Simulation summary

When an O atom (bonded to 2 In and 1 Zn at 1.90 to 2.22 Å) in amorphous InZnO_x (In/Zn = 5/1) (defect-free, melt-quenched sample 6) is calculated with LAK on r²SCAN geometries (remark: such values missed their lab check; a learned potential made the glass), the ¹⁷O quadrupole coupling C_Q (eQV_zz/h) is 4.24 MHz.
When SiH2Cl2 adsorbed on tetragonal SrTiO3(001) with a hydroxylated SrO termination carrying 3.3 OH shared between two Sr atoms and 3.3 lattice OH per square nanometre (coverage 0.83 per nm², reacted: split into SiH2Cl (on O and Sr) and Cl (on Sr), 1 Si-Cl bond opened) is calculated with rev-vdW-DF2//r²SCAN+rVV10 (remark: not checked against measurements; the real surface's reconstruction is left out; the surface is metastable, as it has a lower form; other products may be lower), the reaction energy for chemisorption from the gas, with reaction at the surface (negative = exothermic) is -2.29 eV.
We ran RPBE at r²SCAN's lattice on F on O's site next to Si on Ge's site in α-quartz GeO2 (space group P3121) (charge +1, C1 symmetry) and found that its F-Si bond distance at the defect site is 1.604 Å.
We ran rev-vdW-DF2 on adsorbed TaBr5 on Si-terminated TaSi2(10-12) carrying 7.9 pre-adsorbed Cl per nm² (in-plane cell area 1.53 nm²) (remark: the surface itself rearranges; the layer rearranges into a lower form than its reference; may include a further rebuilding of the surface) and found that its q_ads (Bader) is 0.02 e, its change in surface work function after adsorption is -0.18 eV and its harmonic ν_max of the adsorbate is 278 cm⁻¹.
We ran ωB97M-V/SMD//B3LYP-D4 on the aqueous cleavage of the B-O bond of B(OH)F-OSi(OH)3 (a cluster model of borosilicate glass) by HF with H3PO4 (reactants plus 3 explicit H2O, preformed etchant complex conc. 1 M, associative mechanism) (remark: this method missed its lab check; rough, as its top isn't a saddle) and found that its maximum Gibbs energy rise from the reactants or any minimum to a later transition state at 25 °C is 47.7 kJ mol⁻¹ and its log10 of the per-bond transition state theory rate in s⁻¹ at 25 °C with 1 M preformed etchant complex is 4.4.
We ran transition-state theory on rev-vdW-DF2//r²SCAN+rVV10 on the etch step (*Si)2(*SiF)SiF → the surface without it + SiF2(g) (SiF2 leaving, with its neighbour's F; doped with P; P in place of a subsurface Si, two bonds from the site) on F-Si(100) surface (2×1, 1 F on each dimer atom) (simulation cell of 1.18 nm²) (remark: r2SCAN+rVV10 missed its lab check on barriers; a state is metallic, and so sensitive to the k-mesh; for the first to leave a perfect terrace; for very heavy doping, and the dopant's effect is uncertain by about 0.1 eV; the products lie above the transition state; the saddle may be that of another motion) and found that its decadic logarithm of the rate coefficient in s⁻¹ for passage over the barrier at 25 °C is -38.7, its decadic logarithm of the rate coefficient in s⁻¹ for passage over the barrier at 250 °C is -15.2 and its decadic logarithm of the rate coefficient in s⁻¹ for passage over the barrier at 600 °C is -2.6.
When an O atom (bonded to 1 In and 2 Ga; 3.13 Å from the defect) at interstitial H (charge -1; as H on metal; nearest metals Ga at 1.8 Å, In at 1.9 Å, Ga at 2.8 Å, Ga at 3.0 Å and Zn at 3.2 Å) in amorphous indium gallium zinc oxide with an atomic ratio of In:Ga:Zn = 1:4:1 is calculated with r2SCAN (remark: not checked against measurements; a learned potential made the glass; usually not the lowest form at this charge; without the cell's charged background, about 0.2 eV higher per unit of positive charge; with the core hole its sign may differ), the initial-state oxygen 1s core-electron binding energy minus its mean value in the film without defects is -0.56 eV and the change in the atom's initial-state O 1s binding energy on introducing the defect is -0.04 eV.
When an N atom (bonded to 2 C and Ta, and to Ta of the surface; N-C 1.47 Å, N-Ta 2.27 Å, N-surface Ta 2.33 Å) of intact adsorbed Ta(NMe2)5 on adsorbate-free cubic-phase TaN(100) with structural distortion (surface coverage 0.65 nm⁻²) is calculated with r²SCAN ΔSCF on r²SCAN+rVV10 geometries (remark: not checked against measurements; the thin slab distorts; the surface is metastable, as it has a lower form; partly dissociated, with a bond stretched by over 18%; the slab is probably too thin, so it may be 0.4 eV off), the core-level N 1s binding-energy shift (relative to N bonded to 2 C and Ta in gaseous Ta(NMe2)5, a mean over 5 such atoms, after adding the adsorbate-free surface's work function) is -0.31 eV, the initial-state part of the N 1s shift (relative to N bonded to 2 C and Ta in gaseous Ta(NMe2)5, a mean over 5 such atoms, after adding the adsorbate-free surface's work function) is 1.58 eV and the final-state (screening) part of the N 1s shift (relative to N bonded to 2 C and Ta in gaseous Ta(NMe2)5, a mean over 5 such atoms, after adding the adsorbate-free surface's work function) is -1.89 eV.